Calculated properties

| Compound | Symmetry | System | Functional | Result |
|---|---|---|---|---|
| Ca$_2$BeN$_2$ | C2/m | - | r2SCAN | ΔE$_f$ -1.11 eV per atom |
| Hg2CdTe2Se | Cmc21 | (100) surface | r2SCAN+rVV10 | surface energy per unit area 0.23 J m⁻² |
| inverse trirutile Cr$_2$WO$_6$(110) surface | P4$_2$/mnm | - | HSE06, as a correction to r2SCAN+rVV10 | ionization energy (HSE06) 7.94 eV; HSE06 electron affinity of the most stable surface 5.14 eV |
| TiAg$_3$(121) surface | Pmmn | - | r2SCAN | E$_{vac}$ − E$_F$ 4.12 eV |